Calculated properties

aqueous [Ru(C2H4NO2)2(H2O)2], octahedral, singlet, ligand bound by 2 amine N and 2 carboxyl O; ligand, in any protonation state: glycinate by B3LYP-D4/C-PCM with 12 explicit outer waters => mean coordination bond length ⟨Ru–O(carboxyl)⟩ 2.107 Å, average Ru–N(amino) bond distance 2.104 Å, d_avg(Ru–OH₂) 2.188 Å, total number of HBs donated to the outer solvating waters 7, number of H-bonds accepted by the solute from the outer waters 7